Calculated properties

1. Pd₉Y₂La (#123), neutral Pdᵢ, 24-site supercell: DFT (r2SCAN) density of states within about 0.4 eV of the Fermi level 0.334 states/eV per atom
2. Sn2SiGeO6 (C2/m): HSE06+D3(BJ) calculated band gap 0.69 eV
3. PdNb₃S₆ (#148), (112̄0) slab, t_film = 11.6 Å: hybrid DFT (HSE06) work function 5.40 eV
4. Bi₂CuTi₄ (#140), (101) slab, t_film = 4.4 Å: DFT-LDA work function 4.39 eV
5. Co₂Mn₂SiGe (#187), (112̄0) slab, t_film = 6.0 Å: DFT-LDA density of states within about 0.2 eV of the Fermi level 1.056 states/eV per atom, spin polarisation near the Fermi level -4.53 %, largest spin moment on one atom 2.612 μB
6. Al₂CuCoRu₂ (#123), (101) slab, t_film = 8.3 Å: DFT (PBEsol) surface energy 2.64 J/m²
7. Mo₄VGe₃ (#140): DFT (PBEsol) formation energy -0.26 eV per atom
8. Pt2Si (I4/mmm), Cd substituting for Si, 1 in 8: DFT (PBEsol) (remark: doubtful: the cell's symmetry or starting geometry may have kept it from a lower structure) density of states within about 0.4 eV of the Fermi level 0.362 states/eV per atom
9. PtSnS₃Te (#156), N_S (site 2 of 3), substituted fraction x = 1/12: revTPSS density of states within about 0.4 eV of the Fermi level 0.345 states/eV per atom
10. Hf₂Se₃ (#11): DFT (r2SCAN) lattice constant a 6.722 Å, lattice constant b 3.765 Å, lattice constant c 9.444 Å
11. In₆ZnSiN₈ (#111), Sb_Si, substituted fraction x = 1/4: PET-OMat-S (machine-learned potential) substitution energy 3.65 eV
12. VTiSrO₅ (#15), Rb_Sr, substituted fraction x = 1/4: DFT (PBEsol) substitution energy 2.27 eV
13. Cu₂Pd₆Ge (#12): PET-OMat-S (machine-learned potential) volume 14.6 Å³ per atom
14. Zn₂Cu₉Zr (#12), neutral Vac_Cu (site 2 of 3), pure-element reservoirs, 36-atom supercell: DFT (PBEsol) formation energy 1.08 eV
15. PtZr₂Ge₂ (#127), (100) slab, t_film = 6.5 Å: DFT (PBEsol) ionization energy 3.81 eV
16. tantalum disulfide, As_S in a sheet, dopant: As, 12.5%: DFT (PBEsol) (remark: doubtful: the cells may differ in a second way, such as a distortion that only some of them made, so their differences needn't come from the stated change) density of states within about 0.4 eV of the Fermi level 0.670 states/eV per atom
17. Cu₂BeI₄ (#121): DD-r²SCANH calculated widest gap near the Fermi level 4.417 eV, calculated gap between filled and empty levels 4.417 eV
18. NaC₂O₂ (#14), neutral Vac_O (3-fold site), pure-element reservoirs, 40-atom supercell: SCAN+rVV10 (remark: doubtful: it includes the strain energy of another functional's geometry) formation energy 4.53 eV
19. NbRh, (101) film, about 11 Å thick, with V for the outermost Nb: HSEsol magnetic moment 0.43 μB per atom
20. Nb₃Ta₂Zr (#123), (110) slab, t_film = 9.3 Å: HSEsol work function 4.64 eV
21. Rh2Cu2Zn3 (R-3m), Ru substituting for Rh, 12.5% Ru: DFT (r2SCAN) density of states within about 0.4 eV of the Fermi level 0.513 states/eV per atom
22. AgCuP₂Se₂ (#26): hybrid DFT (HSE06) density of states within about 0.4 eV of the Fermi level 0.073 states/eV per atom
23. Al₃Ti₄ (#65), neutral Vac_Ti (15-fold site), 28-atom host supercell, Al-rich regime: MS1 (remark: doubtful: it includes the strain energy of another functional's geometry) formation energy 3.03 eV
24. CuPd₂Mg₆ (#164), (112̄0) slab, t_film = 4.6 Å: hybrid DFT (HSE06) calculated band gap 0.00 eV
25. TlO₃Cl (#160), (112̄0) slab, t_film = 6.0 Å: HSEsol electron affinity 1.95 eV
26. CaS₂O₆ (#146): HSE06+D3 calculated smallest direct gap 7.615 eV
27. Ga₇PAs₅Sb (#1), Pb_Ga (site 3 of 7), substituted fraction x = 1/14: r²SCAN+D3(BJ) (remark: doubtful: it includes the strain energy of another functional's geometry) substitution energy 1.78 eV
28. In₂TeSe (#166), neutral Se_Te, 28-site supercell: DFT (r2SCAN) density of states within about 0.4 eV of the Fermi level 0.462 states/eV per atom
29. CuNi (#12), (001) slab, t_film = 7.7 Å: DFT-LDA magnetic moment 0.10 μB per atom
30. GeAs₂Te₄ (#166): HISS electron effective mass 0.06 electron masses
31. Nb₂NiS₄Se₂ (#12): HSE06+D3(BJ) calculated band gap 0.00 eV
32. PdIr₂Y₃ (#65): optB88-vdW density of states within about 0.4 eV of the Fermi level 0.467 states/eV per atom